Computed values

formula, case, functional, remark, initial-state oxygen 1s core-electron binding energy minus its mean value in the film without defects [eV], "O 1s binding energy shift in the initial-state approximation, relative to the same atom without the defect [eV]"
low-density a-InGaZnO4 model with ρ = 5.24 g·cm⁻³, "O atom (bonded to 2 Ga and 1 Zn; to 1 In, 1 Ga and 1 Zn without the defect; 1.89 Å from the defect) at an O vacancy (charge +2; the missing O was bonded to 2 Ga and 1 Zn; nearest metals Ga at 2.2 Å, Zn at 2.3 Å, Ga at 2.6 Å, Zn at 3.0 Å and Ga at 3.3 Å)", r2SCAN, "not checked against measurements; a learned potential made the glass; the structure isn't a minimum in HSE06; includes a lasting rearrangement of the glass; without the cell's charged background, about 0.2 eV higher per unit of positive charge; with the core hole its sign may differ", 0.07, 0.57